Computed values

Within r2SCAN with HSE06 band edges, C on N's site in SrMgP3O2N5 (P21/c) (site 4e at 0.32 0.02 0.7) is found to have a no. of unpaired e⁻ (charge +1) of 0.00, a no. of unpaired e⁻ (charge 0) of 1 and a no. of unpaired e⁻ (charge -1) of 0.00.

A single vanadium impurity atom in Ca-Mg-Au compound CaMg2Au (Cmcm) was studied in r2SCAN (remark: it replaces Mg), where its enthalpy of dissolution per solute atom at saturation equals 1.32 eV, its relaxation volume ΔV_rel equals -5.5 Å³ per solute atom and its magnetic moment of the solute atom equals 2.8 μ_B.

A missing magnesium atom (v_Mg) in Mg3TeSe2 (Cc) (4a site at (0.03, 0.41, 0.02)) was studied in r2SCAN+rVV10 with HSE06 band edges, where its no. of unpaired e⁻ (charge +2) equals 0.00, its no. of unpaired e⁻ (charge 0) equals 0.00, its no. of unpaired e⁻ (charge -1) equals 1 and its no. of unpaired e⁻ (charge -2) equals 0.00.

Within HSE06, the (001) facet of niobium chloride NbCl4 (C2/m) (2 Cl termination above Cl, from the bulk band edges) is found to have an E_vac − E_VBM of 7.31 eV.

The (110) facet of barium holmium palladium oxide BaHo2PdO5 (P4/mbm) (half a layer of Ba2O2 termination above Ho) was studied in r2SCAN, where its outward relaxation of surface O atoms relative to the slab center equals -0.03 Å.

The (20-1) surface of CaAl4O7 (C2/c) (ending in Al over 2 O) was studied in r2SCAN, where its E_surf equals 1.23 J/m².

Within r2SCAN, the beryllium-magnesium pair (Be_Ga–Mg_Ga) in β-Ga2O3 (C2/m) is found to have a ΔE relative to the closest pair (lowest found, q = -2, d = 4.47 Å) of -0.10 eV.

Within HSE06, the (001) facet of Ba2Ni2ClF7 (P21/m) (Cl termination above Ba, from the bulk band edges) is found to have an electron affinity (EA) of 1.40 eV.

A missing rubidium atom (v_Rb) in Rb6InP3S14 (C2/c) (8f site at (0.09, 0.12, 0.09), most favorable growth conditions for the defect) was studied in r2SCAN+rVV10 with HSE06 band edges (remark: further charges may be stable), where its formation energy (E_F = E_g/2) equals 0.05 eV.

The (01-1) facet of tantalum sulfide Ta6S (P-1) (Ta termination above Ta and TaS) was studied in r2SCAN, where its E_surf equals 2.25 J/m².

Within r2SCAN, the carbon-rhenium pair (C_S–Re_W) in 2H-WS2 (remark: the donor level of Re_W is probably too deep) is found to have a binding energy (C_S (q = -1) + Re_W (q = +1) → (C_S–Re_W) (q = 0), energy released on pairing) of 0.70 eV and a binding energy (C_S (q = -1) + Re_W (q = 0) → (C_S–Re_W) (q = -1), energy released on pairing) of 0.92 eV.

Within r2SCAN, the (110) facet of Pt-Cu compound Pt7Cu (Fm-3m) (half a layer of Pt termination above Pt3Cu) is found to have an isotropic surface stress f (tensile positive) of 2.9 N/m.